Simulation summary

- Al₃In₃SbAs₅ (space group Cm): optB86b-vdW (remark: doubtful: it includes the strain energy of another functional's geometry) ΔE_mix vs. Cm In₆SbAs₅ and Cm Al₆SbAs₅ -1.489 meV atom⁻¹
- CaHgF4 (space group P4/mmm): r²SCAN+D3(BJ) theoretical lowest direct bandgap 3.027 eV
- AlB2-type TaB2 (space group P6/mmm), -1% uniaxial strain along [11-20]: rMS-RPBEl average DOS within approximately ±0.2 eV of the Fermi level 0.339 states/eV per atom, mean Fermi speed 8.819 10⁵ m/s, energy relative to the unstrained structure 1.506 meV atom⁻¹, uniaxial stress σ (positive in tension) -5.462 GPa
- Ca2Pd3Si (space group R-3m): DFT (r2SCAN) room-temperature resistivity 12.0 μΩ-cm
- intermetallic CaLiAuAl (space group Cmc2₁): PET-OMat-S (machine-learned potential) (remark: without LO-TO splitting) highest optical phonon frequency at Γ 363 cm⁻¹
- intermetallic InSn₇ (space group I-42m): DFT (LDA) mean atomic volume 26.0 A^3/atom
- B₂NAs (space group P-4m2), under uniaxial strain of -0.8% in the [001] direction: r²SCAN+rVV10 energy relative to the unstrained structure 0.840 meV atom⁻¹, uniaxial stress σ (positive in tension) -3.349 GPa
- B₅N₂As₂Sb (space group R3m): DFT (PBEsol) E_form 0.36 eV atom⁻¹